First-principles data

N2 adsorbed on Al-terminated Ni2Al3(10-11) by rev-vdW-DF2 => shortest N–Al bond length between adsorbate and surface 1.85 Å, r(N–N) within the adsorbate 1.41 Å